## AgZnSn (space group #216)
r2SCAN results
a: 6.344 Å
D_calc: 7.595 g cm⁻³
average distance from each atom to its closest neighbor: 2.747 Å

## Ba₂Te₂SeS (space group #1)
mBEEF results
remark: doubtful: the k-mesh, or the interpolation on it, may be too coarse
effective mass of electrons: 0.03 m0

## Zn₃HgW₂O₈ (space group #1), uniaxial strain ∥ [001]: -1.2%
r2SCAN results
mean atomic volume: 13.9 Å³/atom

## Ti₂MnTl (space group #123)
MACE-MPA-0 (machine-learned potential) results
mean atomic volume: 16.7 Å³/atom

## Ba₂SnPbO₆ (space group #146)
r2SCAN results
remark: doubtful
directionally averaged hole effective mass (harmonic mean): 2.579 m0

## La3Y3InGa2Ge3 (space group C2), -3% biaxial strain in the (001) plane
PBEsol results
remark: without LO-TO splitting
highest phonon wavenumber at q = 0 (without LO–TO splitting): 214 cm-1

## Y₂GeS (space group #166)
HSE06 results
density of states N(E) averaged over approximately EF ± 0.2 eV: 0.158 states/eV per atom
⟨vF⟩: 5.690 10⁵ m/s
shear modulus (VRH average): 46.93 GPa
polycrystalline Young's modulus (Hill): 115.8 GPa
c11: 124.9 GPa
c12: 44.49 GPa

## Cd2HgS2Se (space group P1)
rVV10 results
mean nearest-neighbour (NN) distance of cadmium for a coordination number of 2: 2.588 Å

## B2 IrAl (space group Pm-3m)
LDA results
density of states N(E) averaged over approximately EF ± 0.2 eV: 0.256 states/eV per atom
⟨vF⟩: 3.806 10⁵ m/s

## CdZnS₂ (space group #160), sheared by +1.5% between the [0001] and [112̄0] axes
HISS results
calculated VBM–CBM gap: 2.91 eV

## ScAgS₂ (space group #113)
r2SCAN results
directionally averaged hole effective mass (harmonic mean): 0.595 m0
shear modulus (VRH average): 35.72 GPa
polycrystalline Young's modulus (Hill): 92.63 GPa
c11: 115.7 GPa
c12: 48.76 GPa

## CsRbZn₂As₂ (space group #164)
PBEsol results
lowest ω_opt(Γ) (< 0 if imaginary): 45.21 cm-1
average κL at room temperature: 2.223 W m⁻¹ K⁻¹
phonon thermal conductivity κph in the plane normal to c at room temperature: 2.884 W m⁻¹ K⁻¹
c-axis phonon thermal conductivity κph at room temperature: 0.899 W m⁻¹ K⁻¹
average lattice thermal conductivity of the isotopically pure crystal at room temperature: 2.255 W m⁻¹ K⁻¹